Within HISS, the complex formed by the N interstitial and the H interstitial in monoclinic HfO<sub>2</sub> (spin state with total moment 1 μB for defect charge +1 and 0 μB for defect charge 0, metastable form of the defect at charge +1) (remark: one charge is never the lowest (negative U); the host also self-traps holes; such barriers missed their lab check, and real ones can be far lower) is found to have a Marcus capture barrier (hole capture at charge 0) of 0.00 eV.